DFT results

compound, case, functional, remark, quadrupole coupling C_Q of ¹⁷O [MHz], field-gradient asymmetry η
amorphous InGaZnO4 of low density (4.75 g/cm³), "O atom (bonded to 2 In and 1 Zn; 2.61 Å from the defect) at interstitial H (charge -1; as a hydroxyl; nearest metals Zn at 2.4 Å, In at 2.5 Å, Zn at 2.5 Å, Zn at 2.9 Å and Ga at 3.1 Å)", r2SCAN meta-GGA, "such values missed their lab check; a learned potential made the glass; metals trap two of the electrons, and in HSE06 such forms are almost never as stable as charge +1", 6.33, 0.51